DFT results

- AgRuGa [Pmmm]: DFT-HSE06 E_form 0.08 eV atom⁻¹
- Pt2Pd2Zn [C2/m]: DFT-HSE06 volume 14.8 Å³ per atom
- Cd2La2CuAgP4 [Cm]: HSE12 calculated band gap 1.08 eV
- InAl2NAs2 [P3m1], -1.5% equibiaxial strain in (0001): DFT-PBEsol min. optical phonon freq. at Γ (imag. as negative) 50.39 cm-1
- CuLu3Sb2Te2 [P-4m2]: DFT-r2SCAN volume 35.7 Å³ per atom
- BaSrZr2O6 [Imm2]: DFT-r2SCAN (remark: doubtful) hole effective mass (harmonic mean over directions) 2.375 m₀
- BaAl2S4 [I422]: evGW@r2SCAN calculated smallest direct gap 5.796 eV; vs experiment: BaAl2S4 (cubic, Pa-3): band gap 4.1 eV
- Cs2AlGaF8 [I4/mmm]: RPA@r2SCAN E_form -3.30 eV atom⁻¹